Computed values

[r2SCAN+rVV10] bilayer of HfSSe (S-Hf-Se from the bottom) on GaSe with its upper layer shifted 5/12 of the cell's long diagonal from AbbA AbC stacking, letters read from the bottom, capitals for anions, all layers strained to one lattice, AbbA BcA stacking at 1/3 (remark: not checked against measurements): stacking energy relative to AbbA BcA = 9.06 meV per unit cell, interlayer gap Δz between the interfacial atomic planes = 3.235 Å, electrostatic potential of the top vacuum region relative to the bottom one = -83.4 mV